Computed values

r2SCAN run on triclinic SrAlSi5O2N7 (space group #1) finished: magnetization M = 0.00 μB/atom
G0W0 with the Bethe-Salpeter equation (from r2SCAN) run on monoclinic YAl3O6 (space group #15) finished: G0W0-BSE energy of the first direct exciton = 6.96 eV, theoretical excitonic binding energy entering the optical bandgap = 0.75 eV
HSE06 run on tetragonal ordered ZnSe0.75S0.25 (space group #121) finished: theoretical smallest direct band-gap energy Eg,dir = 2.62 eV, theoretical band-gap energy (incl. SOC) = 2.50 eV
HSE06 run on VO2(B) (space group C2/m) (remark: the magnetic order is undecided) finished: magnetization M = 0.00 μB/atom